| compound | space group | theory | density of states within about 0.4 eV of the Fermi level [states/eV per atom] |
|---|---|---|---|
| ordered Sn0.25Si0.25Ge0.5 | P3m1 | PBEsol | 0.088 |